Compound  System  Method  Remark  Electric quadrupole coupling constant C_Q of the O-17 nucleus [MHz]
amorphous InGaZnO4 with a low mass density of 5.24 g cm⁻³  O atom (bonded to 2 In and 1 Ga; 3.91 Å from the defect) at interstitial H (charge -1; as H on metal; nearest metals In at 1.9 Å, In at 2.1 Å, Ga at 3.1 Å, Ga at 3.1 Å and Zn at 3.4 Å)  LAK on r2SCAN geometries  such values missed their lab check; a learned potential made the glass; usually not the lowest form at this charge  5.32